Computed values

Hf2ZrRhAu2Al3 (space group Amm2), neutral Hf-on-Au antisite, 36-atom cell, from the pure elements by PET-OMat-S (machine-learned potential) → E_form 3.17 eV
trigonal ordered CdS0.5Te0.5 (space group P3m1), neutral Te-on-Cd antisite defect (TeCd) (site 4 of 6), 36-atom cell, chemical potentials of the pure elements by DFT-LDA (remark: doubtful: it includes the strain energy of another functional's geometry) → E_form 1.92 eV
M-carbon (C), neutral lattice vacancy (VC) (site 3 of 4), 32-atom cell, chemical potentials of the pure elements by DFT (PBEsol) → E_form 5.88 eV
In5AlPSb5 (space group P1), neutral Al-on-In antisite (site 1 of 5), 36-atom cell, from the pure elements by DFT (PBEsol) → E_form -0.23 eV
rhombohedral Al4AsPSb2 (space group R3m), neutral Sb-on-P antisite defect (SbP), 32-atom cell, chemical potentials of the pure elements by DFT (PBEsol) → E_form 0.72 eV
InGa6Sb7 (space group Cm), neutral Ga vacancy (site 4 of 6), 42-atom cell, from the pure elements by MACE-MPA-0+D3(BJ) (machine-learned potential) → E_form 1.50 eV
triclinic CaS4Sb2 (space group P1), neutral native S interstitial (S_i), 28-atom cell, chemical potentials of the pure elements by PET-MAD-S 1.6 (machine-learned potential) (remark: doubtful) → E_form 0.68 eV
monoclinic Cd7S2Se6Sn (space group Cm), neutral missing Cd atom (VCd) (site 6 of 7), 32-atom cell, chemical potentials of the pure elements by r2SCAN+SOC (remark: doubtful: it includes the strain energy of another functional's geometry) → E_form 1.49 eV
tetragonal GaNSc2Zr (space group P4/mmm), neutral native Sc interstitial (Sc_i), 40-atom cell, chemical potentials of the pure elements by OFR2 (remark: doubtful: it includes the strain energy of another functional's geometry) → E_form 4.29 eV
orthorhombic CdHg2SeTe2 (space group Imm2), neutral native Te interstitial (Te_i), 30-atom cell, chemical potentials of the pure elements by rSCAN (remark: doubtful: it includes the strain energy of another functional's geometry) → E_form 1.23 eV
monoclinic Nb2NiS6 (space group C2/m), neutral missing S atom (VS) (next to 2 Nb and 1 Ni), 27-atom cell, chemical potentials of the pure elements by r2SCAN+rVV10 → E_form 2.54 eV
trigonal Al2AsIn2P3 (space group P3m1), neutral missing Al atom (VAl) (next to 1 As and 3 P), 32-atom cell, chemical potentials of the pure elements by MACE-MPA-0 (machine-learned potential) → E_form 3.70 eV